LC-ωPBE-D3(BJ)/SMD//B3LYP-D4 run on aqueous cleavage of the Si-As bond of SiH2(OH)-AsH2 (a cluster model of arsenic-doped silicon) by HF2⁻ with NH4⁺, 3 further explicit waters, etchant at 1 mol/L, its parts already together, associative path (remark: this method missed its lab check; in ωB97M-V/SMD it lies below a neighboring minimum, so is no barrier from that side) finished: Gibbs energy of the second transition state relative to the separated reactants (Si-As breaks and H transfer, 25 °C) = 41.7 kJ/mol
r²SCAN-D4/SMD//B3LYP-D4 run on wet-etch step in which aqueous F⁻ breaks the Si-O bond of the SiO2 cluster model Si(OSiH3)F2-OSiH3, 1 further explicit water, etchant at 1 mol/L, associative path (remark: this method missed its lab check; in ωB97M-V/SMD it lies below a neighboring minimum, so is no barrier from that side; with so few waters the separated reactants lie too high, so the etchant seems too reactive) finished: Gibbs energy of the second transition state relative to the separated reactants (Si-O forms, 25 °C) = -26.9 kJ/mol
PBE0-D3(BJ)/SMD//B3LYP-D4 run on Si-O bond breaking by H3PO4(aq) in SiO2 modeled as a SiF3-OSi(OH)3 cluster, no further explicit waters, etchant at 1 mol/L, associative path (remark: this method missed its lab check; in ωB97M-V/SMD it lies below a neighboring minimum, so is no barrier from that side) finished: Gibbs energy of the second transition state relative to the separated reactants (H transfer, 25 °C) = 40.3 kJ/mol
ωB97M-V/C-PCM//B3LYP-D4 run on the aqueous oxidation of the Si-H bond of Si(SiH3)(CH3)(OH)-H (a cluster model of silicon with carbon) by peracetic acid, 3 further explicit waters, etchant at 1 mol/L, multistep oxidation (remark: this method missed its lab check; in ωB97M-V/SMD it lies below a neighboring minimum, so is no barrier from that side) finished: Gibbs energy of the second transition state relative to the separated reactants (2 H transfers, 25 °C) = 91.6 kJ/mol
r²SCAN-D4/SMD//B3LYP-D4 run on splitting of the Si–Br bond in Si(SiH3)3–Br (a cluster mimicking Si after halogen-based etching) by molecular water under aqueous conditions, 1 further explicit water, in pure water, associative path (remark: this method missed its lab check; no saddle was found, so a constrained structure stands in for it) finished: Gibbs energy of the second transition state relative to the separated reactants (Si-Br breaks and H transfer, 25 °C) = 64.3 kJ/mol
PBE0-D3(BJ)/SMD//B3LYP-D4 run on the aqueous cleavage of the Si-Br bond of Si(SiH3)3-Br (a cluster model of silicon after a halogen's etch) by acid hydrolysis with H3O⁺, 4 further explicit waters, etchant at 1 mol/L, associative path (remark: this method missed its lab check; in ωB97M-V/SMD it lies below a neighboring minimum, so is no barrier from that side; probably too high, as the hydronium must stay beside the bond) finished: Gibbs energy of the second transition state relative to the separated reactants (Si-Br breaks and H transfer, 25 °C) = 42.5 kJ/mol
LC-ωPBE-D3(BJ)/SMD//B3LYP-D4 run on the aqueous cleavage of the Si-O bond of Si(OSiH3)(OH)2-OSiH3 (a cluster model of SiO2) by HF2⁻, 6 further explicit waters, etchant at 1 mol/L, associative path (remark: this method missed its lab check; in ωB97M-V/SMD it lies below a neighboring minimum, so is no barrier from that side) finished: Gibbs energy of the second transition state relative to the separated reactants (H transfer, 25 °C) = 39.1 kJ/mol
LC-ωPBE-D3(BJ)/SMD//B3LYP-D4 run on the aqueous cleavage of the Si-O bond of SiF3-OHf(OH)3 (a cluster model of a silicate of Hf) by water (helped by H3PO4), 3 further explicit waters, etchant at 1 mol/L, associative path (remark: this method missed its lab check; in ωB97M-V/SMD it lies below a neighboring minimum, so is no barrier from that side; includes the metal's uptake of water; the metal may hold too few waters; forms with a further bridge, which can be much lower, were left out) finished: Gibbs energy of the second transition state relative to the separated reactants (H transfer, 25 °C) = -41.4 kJ/mol, Gibbs energy of the fourth transition state relative to the separated reactants (H transfer, 25 °C) = -39.9 kJ/mol
LC-ωPBE-D3(BJ)/SMD//B3LYP-D4 run on Sn-O bond breaking by H3PO4(aq) in SnO2 modeled as a Sn(OH)2F-OSn(OH)3 cluster, 3 further explicit waters, etchant at 1 mol/L, a path on which the metal first binds the new group (remark: this method missed its lab check; no saddle was found, so a constrained structure stands in for it; includes the metal's uptake of water; the metal may hold too few waters; forms with a further bridge, which can be much lower, were left out) finished: Gibbs energy of the second transition state relative to the separated reactants (Sn-O breaks and H transfer, 25 °C) = -77.7 kJ/mol
ωB97M-V/C-PCM//B3LYP-D4 run on aqueous cleavage of the Ge-O bond of Ge(GeH3)(OH)2-OGeH3 (a cluster model of germanium's native oxide) by water, 3 further explicit waters, in pure water, associative path (remark: this method missed its lab check; in ωB97M-V/SMD it lies below a neighboring minimum, so is no barrier from that side) finished: Gibbs energy of the second transition state relative to the separated reactants (Ge-O breaks, 25 °C) = 30.9 kJ/mol
ωB97M-V/SMD//B3LYP-D4 run on aqueous-phase hydrolysis of the Al-P linkage by H3O⁺ in the AlCl2(H2O)-PH2 cluster representing AlP, 3 further explicit waters, etchant at 1 mol/L, hydrolysis (remark: this method missed its lab check; the vibrations don't confirm a saddle; includes the metal's uptake of water; the metal may hold too few waters) finished: Gibbs energy of the second transition state relative to the separated reactants (Al-P breaks, 25 °C) = -71.1 kJ/mol
ωB97M-V/C-PCM//B3LYP-D4 run on aqueous-phase hydrolysis of the Si-O linkage by H3O⁺ in the Si(OH)F2-OSiH3 cluster representing SiO2, 4 further explicit waters, etchant at 1 mol/L, associative path (remark: this method missed its lab check; in ωB97M-V/SMD it lies below a neighboring minimum, so is no barrier from that side; probably too high, as the hydronium must stay beside the bond) finished: Gibbs energy of the second transition state relative to the separated reactants (H transfer, 25 °C) = 63.8 kJ/mol, Gibbs energy of the third transition state relative to the separated reactants (H transfer, 25 °C) = 67.3 kJ/mol
PBE0-D3(BJ)/SMD//B3LYP-D4 run on aqueous-phase H2O2/HCl oxidation of the Si–Si bond in a SiH2(OH)-SiH3 cluster representing silicon, 3 further explicit waters, etchant at 1 mol/L, its parts already together, multistep oxidation (remark: this method missed its lab check; in ωB97M-V/SMD it lies below a neighboring minimum, so is no barrier from that side) finished: Gibbs energy of the second transition state relative to the separated reactants (H transfer, 25 °C) = 39.2 kJ/mol
r²SCAN-D4/SMD//B3LYP-D4 run on Si–Ge bond scission in aqueous SiH(OH)2-GeH3, a molecular model of SiGe, by H2O with the aid of NH3, 3 further explicit waters, etchant at 1 mol/L, associative path (remark: this method missed its lab check; in ωB97M-V/SMD it lies below a neighboring minimum, so is no barrier from that side) finished: Gibbs energy of the second transition state relative to the separated reactants (Si-Ge breaks, 25 °C) = 31.5 kJ/mol
PBE0-D3(BJ)/SMD//B3LYP-D4 run on aqueous-phase hydrolysis of the In-P linkage by H3O⁺ in the In(OH)2(H2O)-PH2 cluster representing InP, no further explicit waters, etchant at 1 mol/L, hydrolysis (remark: this method missed its lab check; in ωB97M-V/SMD it lies below a neighboring minimum, so is no barrier from that side; includes the metal's uptake of water; the metal may hold too few waters; with so few waters the separated reactants lie too high, so the etchant seems too reactive) finished: Gibbs energy of the second transition state relative to the separated reactants (In-P breaks, 25 °C) = -20.9 kJ/mol
ωB97M-V/SMD//B3LYP-D4 run on Si-C hydrolysis step in acidic wet etching of low-k OSG (modeled by the Si(OH)3-CH3 cluster) with aqueous H3O⁺, 2 further explicit waters, etchant at 1 mol/L, dissociative path (remark: this method missed its lab check; in ωB97M-V/SMD it lies below a neighboring minimum, so is no barrier from that side; probably too high, as the hydronium must stay beside the bond) finished: Gibbs energy of the second transition state relative to the separated reactants (H transfer, 25 °C) = 134.0 kJ/mol